{"compound": "c-boron arsenide", "system": "Ni incorporated on the B sublattice, lowest formation energy configuration for each q", "method": "HSE06", "remark": "not checked against measurements", "acceptor ionization energy (0/-1) [eV]": 0.59, "pressure derivative of the (0/-1) level position above the valence-band maximum [meV/GPa]": 3, "∂(E_CBM − ε(0/-1))/∂P [meV/GPa]": -10}
{"compound": "isolated Rh adatom on a 1T-PtSe₂ monolayer", "method": "HSE06//r2SCAN+rVV10", "remark": "the same calculation in r2SCAN+rVV10 missed its lab check on barriers", "lowest hopping diffusion barrier [eV]": 0.397}
{"compound": "bare Ti(0001)", "system": "ordered monolayer of the thiol C6H6S (R-SH → RS* + ½ H2, R = phenyl), 3.37 molecules per nm², 1 per cell", "method": "rev-vdW-DF2", "remark": "r2SCAN+rVV10's magnetism here may be an artefact; a ring has leant over, and binds through its carbons; without spin, though the layer may be magnetic", "mean number of adsorbate–substrate bonds [per molecule]": 8, "average C(molecule)–Ti(surface) bond distance [Å]": 2.29, "average S(molecule)–Ti(surface) bond distance [Å]": 2.49}
{"compound": "SiI₂OCH(CH₃)₂ on Si/Ti-terminated Ti₅Si₃(0001)", "method": "r2SCAN+rVV10//rev-vdW-DF2", "remark": "the same calculation in rev-vdW-DF2 missed its lab check; run without spin, with rev-vdW-DF2's change with spin added; the program warned about an electronic state; some starts fell apart, so it may be short-lived", "formation energy relative to CH₄(g), H₂O(g), SiH₄(g), HI(g) and H₂(g) [eV]": -3.51}
{"compound": "wurtzite GaN", "space_group": "P63mc", "system": "As on N's site next to Fe on Ga's site, charge -1, spin 2, about C1 symmetry, nucleus: As with 3 Ga at 2.26 Å and 1 Fe at 2.31 Å, part of the defect, 2.31 Å from the atom with the most spin", "method": "PBEsol on HSE06 geometries", "remark": "the isotropic part lacks core polarization; in a test radical the isotropic part was over 25% off the all-electron value", "isotropic hyperfine coupling to arsenic-75 [MHz]": 84.3, "axial component T of the As-75 hyperfine tensor (A∥ = a_iso + 2T) [MHz]": 4.37}
{"compound": "InSb (F-43m) with Sn on 1.56% of the In sites (2.3×10²⁰ cm⁻³)", "system": "periodic array of neutral dopants, at the undoped r2SCAN+rVV10 lattice, no spin-orbit coupling", "method": "TASK on r2SCAN geometries", "remark": "not checked against measurements", "ratio of doped to pristine band group velocity at the Fermi level, with supercell folding corrected for": 1, "retained spectral weight (unfolded band, Fermi surface) [%]": 97, "projection of the band onto Sn atoms at the Fermi surface [%]": 3.4, "projected weight of the undoped band on the atom to be replaced, at the Fermi surface [%]": 0.7}
{"compound": "amorphous Si₂N₂O with surface densities of 1.7 NH₂, 3.4 OH and 3.4 NH per nm²", "system": "C atom (bonded to O and 2 C) of intact adsorbed hexafluoroacetylacetone (enol), θ = 0.85 nm⁻²", "method": "r2SCAN ΔSCF on r2SCAN+rVV10 geometries", "remark": "its lab check passed, but had no case like this; one small patch, and a learned potential made the glass; the surface is metastable, as it has a lower form; at best metastable, as a reacted form is lower", "BE(C 1s) relative to E_vac of the surface prior to adsorption (single-line experimental calibration) [eV]": 292.06}
{"compound": "reaction of H₃O⁺(aq) with the TiO₂ model cluster Ti(OH)₃-OTi(OH)₃ that hydrolyzes the Ti–O bond", "system": "hydrolysis reaction, 4 additional explicit waters, etchant concentration 1 mol/L", "method": "r2SCAN-D4/SMD//B3LYP-D4", "remark": "this method missed its lab check; includes the metal's uptake of water; the metal may hold too few waters; forms with a further bridge, which can be much lower, were left out", "free energy of the pre-reaction complex with respect to the isolated reactants at 25 °C [kJ/mol]": -31.4, "Gibbs energy of the activated complex for titanium–oxygen bond rupture minus that of the isolated reactants at 25 °C [kJ/mol]": 23.7, "Gibbs energy ΔG of the post-reactive complex relative to the reactants at infinite separation (25 °C) [kJ/mol]": 8.9}